Calculated properties

When Cs$_{2}$GeSe$_{3}$(001) [C2/m, No. 12] (terminated by half a layer of Se over CsGe, from the bulk band edges) is calculated with HSE06 hybrid DFT, the ionization energy is 5.68 eV.
We ran HSE06 hybrid DFT on an Ag2 Hg1 S1 Sn1 Te3(010) slab [Cm, No. 8] (outermost layer Te, subsurface Ag, from the bulk band edges) and found that its ionization energy is 5.76 eV.
When ordered MoSe$_{1.5}$S$_{0.5}$(0001) [P$\bar{6}$m2, No. 187] (terminated by Se over Mo, Se, Se, Mo, Se and Se, from the bulk band edges) is calculated with HSE06 hybrid DFT, the ionization energy is 5.45 eV.
When Cs$_{2}$WS$_{4}$(100) [Pnma, No. 62] (terminated by CsS$_{2}$ over S, half a layer of W and CsS, from the bulk band edges) is calculated with r2SCAN+rVV10, the ionization energy is 5.87 eV.
We ran HSE06 hybrid DFT on ZnTa$_{2}$O$_{6}$(110) [Imm2, No. 44] (terminated by half a layer of O over O and Ta, from the bulk band edges) and found that its ionization energy is 8.35 eV.
When GdCuO$_{2}$(10$\bar{1}$2) [P6$_{3}$/mmc, No. 194] (terminated by half a layer of O over half a layer of O and CuO, from the bulk band edges) is calculated with r2SCAN meta-GGA, the ionization energy is 4.99 eV.
When Sc$_{2}$O$_{3}$(10$\bar{1}$1) [R$\bar{3}$c, No. 167] (terminated by O over Sc, from the bulk band edges) is calculated with HSE06 hybrid DFT, the ionization energy is 7.36 eV.
When the (10-1) surface of MoO3 [Pc] (ending in half a plane of O over 2 O and Mo2O, from the bulk band edges) is calculated with r2SCAN meta-GGA, the ionization energy is 9.11 eV. Measurements on MoO3 (Pnma) find an ionisation energy of 9.5 eV.
When BaSi$_{7}$N$_{10}$(010) [Pc, No. 7] (terminated by N over Ba, 2 Si and 2 N, from the bulk band edges) is calculated with HSE06 hybrid DFT, the ionization energy is 5.51 eV.
When the (001) surface of BiScS3 [P21/m] (ending in S over Bi, from the bulk band edges) is calculated with HSE06 hybrid DFT, the ionization energy is 6.22 eV.
When the (11-20) surface of SrYSi4N7 [P63mc] (ending in N (out of SiN2) over SiN (out of SiN2) and SrYSi2N3, from the bulk band edges) is calculated with HSE06 hybrid DFT, the ionization energy is 6.61 eV.
We ran HSE06 hybrid DFT on the (20-1) surface of Y4TiO4Se4 [C2/m] (ending in Se over Y, from the bulk band edges) and found that its ionization energy is 6.10 eV.
When LaTaON$_{2}$(010) [Fmmm, No. 69] (terminated by La$_{2}$N$_{2}$ over O, from the bulk band edges) is calculated with r2SCAN meta-GGA, the ionization energy is 2.60 eV.
We ran r2SCAN meta-GGA on PbZr$_{3}$O$_{8}$(112) [I$\bar{4}$2m, No. 121] (terminated by 2 O over 2 O and PbZr$_{3}$, from the bulk band edges) and found that its ionization energy is 7.35 eV.
We ran r2SCAN meta-GGA on the (010) surface of MgP4 [P21/c] (ending in P over P, from the bulk band edges) and found that its ionization energy is 5.19 eV.
When defect chalcopyrite ZnGa$_{2}$Se$_{4}$(102) (terminated by ZnGa$_{2}$Se$_{3}$ over Se, from the bulk band edges) is calculated with r2SCAN meta-GGA, the ionization energy is 6.27 eV.